DFT-r2SCAN gives GaMn₄C₂As (P6̄m2, no. 187) (1.5 GPa) a spectral reflectance at 589 nm of 52.75 %, a 589 nm refractive index of 3.585, a 589 nm extinction coefficient of 3.054, a 193 nm refractive index of 1.518 and a 193 nm extinction coefficient of 2.580. rev-vdW-DF2 predicts that GaAs5 (Cc) (at 6 GPa) has a spectral reflectance at 589 nm of 73.33 %, a 589 nm refractive index of 3.021, a 589 nm extinction coefficient of 5.398, a 193 nm refractive index of 0.923 and a 193 nm extinction coefficient of 2.316. SCAN gives SnSe (I4/mmm, no. 139) a spectral reflectance at 589 nm of 54.09 %, a 589 nm extinction coefficient of 2.960, a 193 nm refractive index of 1.184 and a 193 nm extinction coefficient of 1.314. Experiment gives SnSe (Pnma) a refractive index of 3.595 (extrapolated to infinite wavelength). SCAN gives AuMn₃N (P4̄m2, no. 115) a spectral reflectance at 589 nm of 46.88 %, a 589 nm refractive index of 2.700, a 589 nm extinction coefficient of 2.577, a 193 nm refractive index of 1.678 and a 193 nm extinction coefficient of 1.881. DFT-r2SCAN gives Hg₅MgSeTe₅ (P3m1, no. 156) (-2.25% axial strain in the [11̄00] direction) (remark: doubtful: the k-mesh, or the interpolation on it, may be too coarse) a spectral reflectance at 589 nm of 36.31 %, a 589 nm refractive index of 3.392 and a 589 nm extinction coefficient of 1.419. r²SCAN+D3(BJ) gives Zn₃Sn₂CaO₆ (P4mm, no. 99) a spectral reflectance at 589 nm of 18.60 %, a 589 nm refractive index of 2.485, a 589 nm extinction coefficient of 0.260, a 193 nm refractive index of 1.646 and a 193 nm extinction coefficient of 1.191. DFT-r2SCAN gives MoTa₂SiC₄ (P3m1, no. 156) a spectral reflectance at 589 nm of 46.64 %, a 589 nm refractive index of 2.536, a 193 nm refractive index of 2.062 and a 193 nm extinction coefficient of 2.105. DFT-r2SCAN gives Ni₆Pt₂LaCaB₂ (P6/mmm, no. 191) ((0001) in-plane biaxial strain of +2%, no out-of-plane cell relaxation) a spectral reflectance at 589 nm of 55.26 %, a 589 nm refractive index of 3.396, a 589 nm extinction coefficient of 3.322, a 193 nm refractive index of 1.368 and a 193 nm extinction coefficient of 1.764.